Computed values

Ce2CoGa9Ge2 (P4/nmm) by r²SCAN => energy above hull (E_hull) 40 meV/atom
InMn2Ti3 (P4/mmm) by r²SCAN => energy above hull (E_hull) 46 meV/atom
SnIn14Mg (Amm2) by r²SCAN => energy above hull (E_hull) 44 meV/atom
TiCo3Zn2 (Cmmm) by r²SCAN => energy above hull (E_hull) 53 meV/atom
Sr3TiTaO7 (Imm2) by r²SCAN+U => energy above hull (E_hull) 23 meV/atom
AlPd3Ti2 (P2/m) by r²SCAN => energy above hull (E_hull) 22 meV/atom, crystal binding energy relative to isolated atoms 4.89 eV atom⁻¹, DOS(E_F) 0.50 per eV per atom, bare Sommerfeld coefficient 7.08 mJ/(mol K²), mass per unit volume 8.10 g cm⁻³
In3Pd2Ba4 (C2/m) by r²SCAN => energy above hull (E_hull) 65 meV/atom, crystal binding energy relative to isolated atoms 3.17 eV atom⁻¹, DOS(E_F) 0.60 per eV per atom, bare Sommerfeld coefficient 12.78 mJ/(mol K²), mass per unit volume 5.96 g cm⁻³
In4Mg (P4/mmm) by r²SCAN => energy above hull (E_hull) 20 meV/atom
trivanadium heptoxide (P21) by r²SCAN+U => energy above hull (E_hull) 58 meV/atom, mass per unit volume 4.25 g cm⁻³ [experimental value: V3O7 (C2/c): density = 3.46 g/cm³ (single crystal, macroscopic density)]
In5Rh (I4/mcm) by r²SCAN => energy above hull (E_hull) 13 meV/atom
Cr3Sr4O10 (Cmce) by r²SCAN+U => energy above hull (E_hull) 13 meV/atom, mass per unit volume 5.46 g cm⁻³
Ru3V2Ti (P4/mmm) by r²SCAN => energy above hull (E_hull) 30 meV/atom, DOS(E_F) 0.71 per eV per atom, bare Sommerfeld coefficient 10.02 mJ/(mol K²), mass per unit volume 9.11 g cm⁻³
Cr4GaAl (P4/mmm) by r²SCAN => energy above hull (E_hull) 17 meV/atom
BiCa4Se2 (Cmcm) by r²SCAN+rVV10 => energy above hull (E_hull) 76 meV/atom, crystal binding energy relative to isolated atoms 4.06 eV atom⁻¹, mass per unit volume 4.21 g cm⁻³, energy of formation including the spin-orbit interaction -1.652 eV atom⁻¹
CdVCe2As2O2 (P-4m2) by r²SCAN => energy above hull (E_hull) 65 meV/atom, DOS(E_F) 0.47 per eV per atom, bare Sommerfeld coefficient 8.88 mJ/(mol K²)
AlVTa (Amm2) by r²SCAN => energy above hull (E_hull) 61 meV/atom
Pd2KF5 (Pnma) by r²SCAN => energy above hull (E_hull) 8 meV/atom
Ru2Sm (P63/mmc) by r²SCAN => energy above hull (E_hull) 0.0 meV/atom
Al3W2V4 (P-1) by r²SCAN => energy above hull (E_hull) 104 meV/atom
Pt6Ca3Si2 (Im-3m) by r²SCAN => energy above hull (E_hull) 71 meV/atom, crystal binding energy relative to isolated atoms 5.51 eV atom⁻¹, DOS(E_F) 0.30 per eV per atom, bare Sommerfeld coefficient 7.7 mJ/(mol K²), mass per unit volume 10.84 g cm⁻³
BaBiP2O8 (P-3) by r²SCAN => energy above hull (E_hull) 92 meV/atom, crystal binding energy relative to isolated atoms 5.15 eV atom⁻¹, mass per unit volume 5.06 g cm⁻³, energy of formation including the spin-orbit interaction -2.291 eV atom⁻¹
Al2VTa (P4/mmm) by r²SCAN => energy above hull (E_hull) 59 meV/atom
Cu2NpI6 (C2/m) by r²SCAN+rVV10 => energy above hull (E_hull) 64 meV/atom
Mg3In12Sn (P4/mmm) by r²SCAN => energy above hull (E_hull) 48 meV/atom
NaTeCl6 (C2/m) by r²SCAN+rVV10 => energy above hull (E_hull) 68 meV/atom, crystal binding energy relative to isolated atoms 2.44 eV atom⁻¹, mass per unit volume 2.78 g cm⁻³, energy of formation including the spin-orbit interaction -0.990 eV atom⁻¹
Mn2NbTi (Fm-3m) by r²SCAN => energy above hull (E_hull) 36 meV/atom
Cr5CoRh6 (Immm) by r²SCAN => energy above hull (E_hull) 20 meV/atom
PdCoO3 (R-3) by r²SCAN+U => energy above hull (E_hull) 48 meV/atom
BiKCsF6 (P-31c) by r²SCAN => energy above hull (E_hull) 76 meV/atom, crystal binding energy relative to isolated atoms 3.62 eV atom⁻¹, mass per unit volume 3.76 g cm⁻³, energy of formation including the spin-orbit interaction -2.547 eV atom⁻¹
Y7AsP5 (Cmcm) by r²SCAN => energy above hull (E_hull) 1 meV/atom, DOS(E_F) 0.31 per eV per atom, bare Sommerfeld coefficient 9.4 mJ/(mol K²)
ScP5 (P21/m) by r²SCAN => energy above hull (E_hull) 44 meV/atom
RbKBiF6 (P-31c) by r²SCAN => energy above hull (E_hull) 82 meV/atom, crystal binding energy relative to isolated atoms 3.62 eV atom⁻¹, mass per unit volume 3.81 g cm⁻³, energy of formation including the spin-orbit interaction -2.539 eV atom⁻¹